First-principles data

clean Pt(111) vs. SiOCH modelled as methylated a-SiO2 with 2.8 Si-CH3/nm² and 1.4 OH/nm², initial uptake of tricarbonyl(trimethylenemethane)ruthenium after the inhibitor bis(dimethylamino)dimethylsilane (100 Pa; a layer with a one-molecule gap in each cell wherever it stays, which leaves SiOCH with none), precursor pressure at the surface 10 Pa | transition-state theory on rev-vdW-DF2//r2SCAN+rVV10 (no better than guessing on published processes) (remark: this method missed its lab check on sticking probabilities; first steps on ideal surfaces, not a film's selectivity; one patch of a glass that a learned potential made; the limits are for a further step that takes 1 s or no time; the slab may have a lower form; this approach missed its lab check on selectivity; uptake on Pt(111) may be too high; uptake on SiOCH may be too low) | lower estimate of log10 of the relative uptake rate, Pt(111) vs. SiOCH, at T = 250 °C: 9.9 | lower estimate of log10 of the relative uptake rate, Pt(111) vs. SiOCH, at T = 350 °C: 9.0 | upper bound for the uptake rate on Pt(111) relative to that on SiOCH, as log10, at 250 °C: 12.3 | upper bound for the uptake rate on Pt(111) relative to that on SiOCH, as log10, at 350 °C: 13.1